Within DFT (r2SCAN), NaBi3Te2 in P-3m1 is found to have a volume of 33.6 Å³ per atom.
BiWO3 in Pm-3m was studied in PBEsol, from the Fermi surface, where its mean plasma frequency equals 5.55 eV.
CaNbPt in No. 216 was studied in DFT (r2SCAN), where its volume equals 23.2 Å³ per atom.
NiIrBe₂ in No. 225 was studied in DFT (r2SCAN), where its root-mean-square Fermi velocity equals 8.98 10⁵ m/s.